DFT results

With r2SCAN, we obtain for Y3As2S [Immm] a highest vibration at Γ, without the longitudinal shift of 248 cm⁻¹.
With r2SCAN, we obtain for Ag8MnGa7O16 [C2/m] a highest vibration at Γ, without the longitudinal shift of 692 cm⁻¹.